Calculated properties

When the reaction Hf(NMe2)4 → Hf(NMe2)3* + NMe2* (dissociative adsorption) on bare rutile TiO2(110) (1.15 nm² cell) is calculated with r2SCAN+rVV10 (remark: sensitive to the slab's thickness), the ZPE(product) − ZPE(separated reactants) is -0.01 eV.
When the reaction H(g) + H* → H2(g) (abstraction by a radical) at a surface P atom on H-covered In0.5Ga0.5P(001)-2×2 (one H on each dimer, 1.28 nm² cell) is calculated with r2SCAN+rVV10 (remark: one random arrangement of the alloy), the ΔE_ZPE of the overall reaction, from separated reactants to separated products is 0.04 eV.
When the reaction Ga (adatom) + Si (top layer) → Ga (top layer) + Si (adatom) (an adatom's exchange into the top layer) on clean Si(001)-2×1 with −3.0% in-plane biaxial strain (2.22 nm² supercell) is calculated with r2SCAN+rVV10 (remark: a bare dimer is flat rather than buckled in some state), the zero-point vibrational contribution to the energy of reaction is -0.01 eV.
We ran r2SCAN+rVV10 on the etch step *AuCl + *Cl → AuCl2(g) (the Au is an adatom, and takes Cl from the terrace) on Au(111) with its terrace covered by 3.4 Cl per nm² (1.16 nm² supercell) (remark: the open-shell product is less sure) and found that its ZPE correction to the reaction energy with products fully separated is -0.01 eV.
We ran r2SCAN+rVV10 on the reaction N-H* + HfCl4 → N-HfCl3* + HCl (first ligand exchange) on amorphous Si3N4 with 4.3 NH2 and 4.3 NH per nm² (1.16 nm² supercell) (remark: its edge-sharing tetrahedra may be unusually reactive; one patch of a glass that a learned potential made) and found that its ΔE_ZPE of the overall reaction, from separated reactants to separated products is -0.10 eV.
We ran r2SCAN+rVV10 on the etch step *Al + *NH2 + HI(g) → *Al-I + NH3(g) (HI turning NH2 into NH3) on AlN(0001) with 0.75 ML NH₂ and 0.25 ML NH₃ on the top-layer Al sites (cell area 1.00 nm²) (remark: other bonds change too; the polar slab has an unscreened field) and found that its ZPE contribution to the overall reaction energy (reactants and products both separated) is 0.06 eV.
We ran r2SCAN+rVV10 on the etch step *HfF5 + *O + HF(g) + H2O(g) → *HfF5-F + *O-H + H2O(g) (HF splitting its H-F bond over HfF5 and O, with H2O as the proton's relay) on surface-fluorinated monoclinic HfO₂(-111) (F coverage: 18.3 atoms/nm²) (1.31 nm² supercell) (remark: other bonds change too; the product isn't quite the equation's; the surface is metastable, as it has a lower form) and found that its zero-point contribution to the reaction energy with reactants and products both at infinite separation is 0.12 eV.
When the etch step (*O)3Si(CH3) + HF(g) + HF(g) → (*O)2SiF(CH3) + *OH + HF(g) (HF breaking the Si-O back bond, with a second HF as the proton's relay) on amorphous SiO2 with 4.1 Si-CH3 per nm² (at the Si that starts bonded to O at 1.62, O at 1.64, O at 1.67 and C at 1.85 Å, whose 1.62 Å bond breaks, 1.45 nm² cell) is calculated with r2SCAN+rVV10 (remark: may include the release of crowding strain; one patch of a glass that a learned potential made; one site of one small amorphous model), the ZPE contribution to the overall reaction energy (reactants and products both separated) is 0.07 eV.
When the etch step Br2(g) → 2 Br (each on 1 Ni) (Br2 breaking its Br-Br bond) on bare NiO(100) (1.38 nm² cell) is calculated with r2SCAN+rVV10 (remark: a structure isn't fully relaxed; no Hubbard U), the ZPVE correction to ΔE_rxn (product relative to separated reactants) is 0.01 eV.
We ran r2SCAN+rVV10 on the reaction Br* + H* → HBr(g) (recombinative desorption) at two neighbouring atoms of a step's edge (Si-Br and Si-H) on otherwise H-passivated Si(001)-2×1 surface with non-rebonded SB steps (4.73 nm² supercell) (remark: its electronic state is in doubt) and found that its change in the reaction energy on including ZPE, with the products fully separated is -0.09 eV.
When the etch step H(g) → H (on its neighbour Si), with the surface's Ge-Si parted (the first reaction of H• near the Ge-Si dimer bond of (*Si)2(*SiF)GeF) on Si0.5Ge0.5(100)-(2×1), with one F on each dimer atom (at a site where one Si atom starts bonded to F at 1.59, Ge at 2.38, Ge at 2.39, Ge at 2.46 Å, 1.22 nm² cell) is calculated with r2SCAN+rVV10 (remark: its electronic state is in doubt; one random arrangement of the alloy), the ZPVE correction to ΔE_rxn (product relative to separated reactants) is 0.20 eV.
We ran r2SCAN+rVV10 on the etch step *IrBr + *Br → IrBr2(g) (the Ir is an adatom, and takes Br from the terrace) on Ir(111) with its terrace covered by 3.9 Br per nm² (1.02 nm² supercell) (remark: the open-shell product is less sure) and found that its ZPE correction to the reaction energy with products fully separated is -0.02 eV.
We ran r2SCAN+rVV10 on the etch step CCl4(g) → CCl3 (on 4 Cu) + Cl (on 4 Cu), where the CCl3 is held only through its Cl, with no bond from its C to the surface (CCl4 breaking its C-Cl bond) on pristine Cu(100) surface (1.01 nm² supercell) (remark: a far lower form of the product probably exists) and found that its ZPVE correction to ΔE_rxn (product relative to separated reactants) is -0.08 eV.
We ran r2SCAN+rVV10 on the reaction OH* + EtSH → SEt* + H2O (surface group's replacement) on hydroxylated α-Al₂O₃(0001) surface (15.3 bridging OH nm⁻²) (1.37 nm² supercell) (remark: the product isn't quite the equation's) and found that its ΔE_ZPE of the overall reaction, from separated reactants to separated products is -0.05 eV.
We ran r2SCAN+rVV10 on the etch step COF2(g) → COF (on 1 Ga and 1 O) + F (on 2 Zn) (COF2 breaking its C-F bond) on bare amorphous InGaZnO4 (1.16 nm² cell) (remark: one patch of a glass that a learned potential made) and found that its ZPE correction to ΔE_rxn (product relative to separated reactants) is 0.06 eV.
When the etch step *WOCl + *Cl → WOCl2(g) (the W is an adatom, and takes Cl from the terrace) on W(110) with its terrace covered by 5.3 Cl per nm² (1.13 nm² supercell) is calculated with r2SCAN+rVV10 (remark: the open-shell product is less sure), the ZPE correction to the reaction energy with products fully separated is -0.04 eV.
When the reaction Cl* + H* → HCl (ligand's removal by adsorbed hydrogen; following HCl → Cl* + H*) on pristine Mo(110) surface (1.12 nm² supercell) is calculated with r2SCAN+rVV10, the change in the reaction energy on including ZPE, with the products fully separated is -0.03 eV.
We ran r2SCAN+rVV10 on the etch step *Nb + *F → NbF(g) (the Nb is an adatom, and takes F from the terrace) on Nb(110) with its terrace covered by 0.8 F per nm² (1.23 nm² supercell) (remark: the open-shell product is less sure) and found that its ZPE correction to the reaction energy with products fully separated is -0.05 eV.
We ran r2SCAN+rVV10 on the reaction Hf-O + HF → Hf-F + H-O of one molecule with one Hf-O bond in vitreous HfAl₂O₅ (scission of a representative 2.12 Å bond, with 8 O around the attacked hafnium and 3 Hf around the leaving oxygen, whose other bonds lie 90° and 95° from it) (remark: a learned potential made the glass; other bonds change too; the molecule falls apart with no barrier) and found that its ZPE(products) − ZPE(free reactant molecule) − ZPE(empty glass) is 0.14 eV.
When the reaction Si-C + NH3 → Si-NH2 + H-C of one molecule with one Si-C bond in a-SiOCN (11 at.% H, Si₄₀O₄₀N₁₈C₁₀H₁₄ supercell) (at one 1.98 Å bond picked for a low transition state and for a low product, with the attacked Si bonded to 2 O, 1 N and 1 C, and the leaving C to 2 H and 2 Si at angles of 97°, 109° and 140° to the bond) is calculated with r2SCAN+rVV10 (remark: the glass is a bond-switching model), the ZPE(products) − ZPE(free reactant molecule) − ZPE(empty glass) is 0.10 eV.
We ran r2SCAN+rVV10 on the etch step *Sr + *OH + HBr(g) → *Sr-Br + H2O(g) (HBr turning OH into H2O, with its Br going to Sr; once the site has reacted with 1 HBr) on pristine tetragonal SrTiO₃(001) with SrO termination (1.21 nm² supercell) and found that its zero-point contribution to the reaction energy with reactants and products both at infinite separation is 0.06 eV.
When the reaction SnH4(g) + H* → SnH3* + H2(g) (exchange with a surface group; the two bonds swap partners) at a surface Ge atom on H-covered Ge(111) (1.25 nm² cell) is calculated with r2SCAN+rVV10 (remark: other bonds change too; the product isn't quite the equation's), the ΔE_ZPE of the overall reaction, from separated reactants to separated products is -0.11 eV.
We ran r2SCAN+rVV10 on the reaction Si-C + HF → Si-F + H-C of one molecule with one Si-C bond in amorphous SiBCN with 8% H (modelled as Si28B24N54C8H10) (at one 1.9 Å bond picked as typical, with the attacked Si bonded to 3 N and 1 C, and the leaving C to 2 B and 2 Si at angles of 99°, 107° and 119° to the bond) (remark: the glass is a bond-switching model; other bonds change too; this glass's gap and easiest reactions may be those of defects; the molecule splits at another bond first) and found that its ZPE(products) − ZPE(free reactant molecule) − ZPE(empty glass) is 0.12 eV.
When the reaction Ga(CH3)3(g) → Ga(CH3)2* + CH3* (dissociative adsorption) at two atoms of one trimer (bare As and bare As) on clean GaAs(111)B-2×2 (1.66 nm² cell) is calculated with r2SCAN+rVV10 (remark: other bonds change too), the ZPE(product) − ZPE(separated reactants) is 0.08 eV.